{"compound": "K₂YO₂", "space_group": "P-3m1", "method": "DFT-PBEsol", "resistivity at 300 K [μΩ cm]": 3}
{"compound": "CdVO3", "space_group": "Cmcm", "system": "temperature: 300", "method": "Boltzmann equation in r2SCAN+U", "remark": "without scattering by spins", "mean lattice thermal conductivity at 300 K by the Boltzmann equation in r2SCAN+U [W/(m K)]": 3.40, "lattice thermal conductivity in r2SCAN+U at 300 K in the worst direction [W/(m K)]": 2.20, "ratio of the lattice thermal conductivity in r2SCAN+U at 300 K in the best direction to that in the worst": 2.4}
{"compound": "Fe3Co9Si4", "space_group": "I4/mmm", "method": "DFT (r2SCAN)", "density [g/cm³]": 7.77, "energy above competing phases [meV/atom]": -7, "cohesive energy [eV/atom]": 5.08, "states at Fermi level [per eV per atom]": 0.17}
{"compound": "ThIrSb3", "space_group": "Pbcm", "system": "(211) surface", "method": "DFT (r2SCAN)", "surface energy [J/m²]": 0.9}